Simulation summary

crystal, space group, system, functional, volume [Å³/atom]
SrCoPdO6, P-31m, +2% axial strain in the [0001] direction, PET-OMat-S (machine-learned potential), 13.5
Cs2N3I, P4/mbm, -, DFT (r2SCAN), 30.6